Calculated properties

Crystal & System & Functional & Remark & Result \\
\hline
surface-hydroxylated bixbyite Y$_2$O$_3$(111) (3.1 × 10¹⁴ bridging OH/cm²) after HCl uptake of 3.1 × 10¹⁴ cm⁻² & cell area 1.94 nm² & r2SCAN+rVV10 & a rebuilt layer, which a real surface needn't reach & mean Bader charge of added Cl bonded to 3 Y -0.81 e; mean Cl-Y bond distance for added Cl coordinated to 3 Y 2.920 Å \\
initially bare CoSi2(111), ending in a Si-Co-Si trilayer, after adsorbing 12.8 Cl per nm² & 1.10 nm² cell & r2SCAN+rVV10 & a rebuilt layer, which a real surface needn't reach & mean Bader charge of added Cl bonded to 1 Si -0.75 e; mean Cl-Si bond distance for added Cl coordinated to 1 Si 2.048 Å \\